{"formula": "magnesium carbodiimide", "sg": "R-3m", "xc": "r2SCAN+rVV10", "mass per unit volume [g/cc]": 2.48, "decomposition energy (negative if stable) [meV/atom]": -324, "atomization energy per atom [eV per atom]": 5.57}